A C atom (in CH3Al; bonded to 3 H and Al) of reacted AlMeCl2 (split into CH3Al (on Mo) and 2 × Cl (on Mo)) on bare (110)-oriented molybdenum surface (coverage 0.89 per nm²) was studied in RPBE ΔSCF on r2SCAN+rVV10 geometries (remark: not checked against measurements; other products may be lower; a charge-transfer final state, so the main line may lie higher), where its core-level C 1s binding-energy shift (relative to C bonded to 3 H and Al in gaseous AlMeCl2, after adding the adsorbate-free surface's work function) equals -2.44 eV. Within PBEsol ΔSCF on r2SCAN+rVV10 geometries, a C atom (bonded to O and 2 C; one of 2 alike) of intact adsorbed acetylacetone (enol) on fluorinated m-HfO<sub>2</sub>(-111) slab with 18.3 F atoms per nm² of surface (coverage 0.76 per nm²) (remark: not checked against measurements; the surface is metastable, as it has a lower form; a bond of the surface opens) is found to have a core-level C 1s binding-energy shift (relative to C bonded to O and 2 C in gaseous Hacac, C-O 1.25 Å, C-C 1.43 to 1.50 Å) of 1.82 eV. A C atom (bonded to 3 H and N; C-N 1.46 Å) of intact adsorbed Zr(NMe2)4 on clean m-ZrO<sub>2</sub>(-111) (coverage 0.75 per nm²) was studied in HSE06 ΔSCF on r2SCAN+rVV10 geometries (remark: not checked against measurements; at best metastable, as a reacted form is lower), where its core-level C 1s binding-energy shift (relative to C bonded to 3 H and N in gaseous Zr(NMe2)4, a mean over 8 such atoms) equals -0.18 eV. A C atom (bonded to 2 H, N and C; C-N 1.47 Å, C-C 1.53 Å; one of 3 alike) of intact adsorbed Zr(NEtMe)4 on bare (0001)-oriented ruthenium surface (coverage 0.63 per nm²) was studied in RPBE ΔSCF on r2SCAN+rVV10 geometries (remark: not checked against measurements), where its core-level C 1s binding-energy shift (relative to C bonded to 2 H, N and C in gaseous Zr(NEtMe)4, after adding the adsorbate-free surface's work function) equals -0.48 eV. Within HSE06 ΔSCF on r2SCAN+rVV10 geometries, a C atom (bonded to 3 H and Al; one of 2 alike) of intact adsorbed AlMe2(OiPr) on Si(100)-(2×1) slab with one NH<sub>2</sub> at the same end of every dimer in a row and one H at the opposite end (coverage 0.85 per nm²) (remark: not checked against measurements) is found to have a core-level C 1s binding-energy shift (relative to C bonded to 3 H and Al in gaseous AlMe2(OiPr)) of -2.23 eV. A C atom (in C8H19HfN2O2; bonded to 3 H and N; one of 2 alike) of the adsorbed product of the step O-Hf(NEtMe)3* + AcOH → O-Hf(NEtMe)2(OAc)* + HNEtMe (earlier: Hf(NEtMe)4 binds at O-H and loses NEtMe as HNEtMe) on α-cristobalite SiO2(101) with 4.9 single silanols per nm² (coverage 0.61 per nm²) was studied in PBEsol ΔSCF on r2SCAN+rVV10 geometries (remark: not checked against measurements; the product may have lower forms), where its core-level C 1s binding-energy shift (relative to C bonded to 3 H and N in gaseous Hf(NEtMe)4, a mean over 4 such atoms) equals -0.23 eV. Within r2SCAN ΔSCF on r2SCAN+rVV10 geometries, a C atom (in a molecule with no bond to the surface; bonded to 3 H and C; one of 4 alike) of intact adsorbed Zr(NEtMe)4 on β-Si<sub>3</sub>N<sub>4</sub>(0001) termination carrying 6.0 NH<sub>2</sub> + 6.0 NH per nm² (coverage 0.67 per nm²) (remark: not checked against measurements) is found to have a core-level C 1s binding-energy shift (relative to C bonded to 3 H and C in gaseous Zr(NEtMe)4) of -0.81 eV, an initial-state part of the C 1s shift (relative to C bonded to 3 H and C in gaseous Zr(NEtMe)4) of 0.07 eV and a final-state (screening) part of the C 1s shift (relative to C bonded to 3 H and C in gaseous Zr(NEtMe)4) of -0.88 eV. A C atom (bonded to H, 2 C and Ru, and to W of the surface) of intact adsorbed (2,4-dimethylpentadienyl)(ethylcyclopentadienyl)ruthenium on bare (110)-oriented tungsten surface (coverage 0.88 per nm²) was studied in r2SCAN ΔSCF on r2SCAN+rVV10 geometries (remark: not checked against measurements; partly dissociated, with a bond stretched by over 18%), where its core-level C 1s binding-energy shift (relative to C bonded to H, 2 C and Ru in gaseous Ru(EtCp)(dmpd), 1.43, 1.43 and 2.19 Å from its heavy neighbours, after adding the adsorbate-free surface's work function) equals -0.12 eV, its initial-state part of the C 1s shift (relative to C bonded to H, 2 C and Ru in gaseous Ru(EtCp)(dmpd), 1.43, 1.43 and 2.19 Å from its heavy neighbours, after adding the adsorbate-free surface's work function) equals 2.16 eV and its final-state (screening) part of the C 1s shift (relative to C bonded to H, 2 C and Ru in gaseous Ru(EtCp)(dmpd), 1.43, 1.43 and 2.19 Å from its heavy neighbours, after adding the adsorbate-free surface's work function) equals -2.28 eV. Within r2SCAN ΔSCF on r2SCAN+rVV10 geometries, a C atom (in C5H9N2, which has no bond to the surface; bonded to H, C and N; one of 2 alike) of reacted 1,3-dimethylimidazol-2-ylidene (turned into C5H9N2 (with H from the slab, with no bond to the surface)) on hydroxylated anatase TiO2(001), with 4.7 terminal OH per nm² (coverage 0.78 per nm²) (remark: not checked against measurements; the real surface's full reconstruction is left out; other products may be lower) is found to have a core-level C 1s binding-energy shift (relative to C bonded to H, C and N in gaseous IMe) of 1.53 eV, an initial-state part of the C 1s shift (relative to C bonded to H, C and N in gaseous IMe) of 2.50 eV and a final-state (screening) part of the C 1s shift (relative to C bonded to H, C and N in gaseous IMe) of -0.97 eV. Within r2SCAN ΔSCF, the Fe interstitial in 4H-silicon carbide [P6<sub>3</sub>mc, #186] (4H polytype, charge -2, atom: C with 4 Si at 1.78 to 1.95 Å and 1 Fe at 2.03 Å, 2.0 Å from the defect) (remark: such values missed their lab check) is found to have a core-level C 1s binding-energy shift (relative to the same site in the perfect crystal) of -0.94 eV, a core-level C 1s binding-energy shift (relative to the mean over C's sites in the perfect crystal) of -0.97 eV, an initial-state part of the C 1s shift (relative to the same site in the perfect crystal) of -0.76 eV and a final-state (screening) part of the C 1s shift (relative to the same site in the perfect crystal) of -0.18 eV. A C atom (bonded to 3 Si at 1.77 to 1.78 Å; 2.1 Å from the defect's centre; 5.7 Å into the 4H-SiC from the interface at the C face (000-1) of 4H-SiC) (the higher in binding energy of 2 such) at a Si vacancy (charge -3; spin moment 1 μB; 6.4 Å into the 4H-SiC from the interface at the C face (000-1) of 4H-SiC) in a stack of SiO<sub>2</sub> on the {0001} faces of 4H-SiC was studied in HSE06 ΔSCF (remark: atoms' shifts narrowly missed their lab check; one small model of the interface; the mean of any spin-split line), where its core-level C 1s binding-energy shift (relative to the mean line inside the 4H-SiC without the defect) equals -3.09 eV. Within r2SCAN ΔSCF on r2SCAN+rVV10 geometries, a C atom (bonded to 3 H and O; C-O 1.44 Å) of intact adsorbed SiPh(OMe)3 on amorphous Al2O3 with 7.2 OH per nm² (coverage 0.45 per nm²) (remark: not checked against measurements; one small patch, and a learned potential made the glass; the surface is metastable, as it has a lower form) is found to have a core-level C 1s binding-energy shift (relative to C bonded to 3 H and O in gaseous SiPh(OMe)3, 1.42 Å from its heavy neighbour) of -0.19 eV, an initial-state part of the C 1s shift (relative to C bonded to 3 H and O in gaseous SiPh(OMe)3, 1.42 Å from its heavy neighbour) of 0.47 eV and a final-state (screening) part of the C 1s shift (relative to C bonded to 3 H and O in gaseous SiPh(OMe)3, 1.42 Å from its heavy neighbour) of -0.66 eV. Within r2SCAN ΔSCF on r2SCAN+rVV10 geometries, a C atom (in C4H10GaO; bonded to 3 H and C; one of 2 alike) of the adsorbed product of the step O-GaEt2* + N2O → O-GaEt(OEt)* + N2 (earlier: GaEt3 binds at O-H and loses Et as C2H6) on hydroxylated β-Ga2O3(010), with 5.8 terminal OH and 5.8 bridging OH per nm² (coverage 0.73 per nm²) (remark: not checked against measurements; the product may have lower forms) is found to have a core-level C 1s binding-energy shift (relative to C bonded to 3 H and C in gaseous GaEt3) of -0.24 eV, an initial-state part of the C 1s shift (relative to C bonded to 3 H and C in gaseous GaEt3) of 0.72 eV and a final-state (screening) part of the C 1s shift (relative to C bonded to 3 H and C in gaseous GaEt3) of -0.96 eV. A C atom (in C2H6In; bonded to 3 H and In; one of 2 alike) of the adsorbed product of the step InMe3 → InMe2* + Me* on bare Pt(111) (coverage 0.94 per nm²) was studied in PBEsol ΔSCF on r2SCAN+rVV10 geometries (remark: not checked against measurements; the program warned about the relaxation's electronic state; the product may have lower forms), where its core-level C 1s binding-energy shift (relative to C bonded to 3 H and In in gaseous InMe3, after adding the adsorbate-free surface's work function) equals -1.05 eV.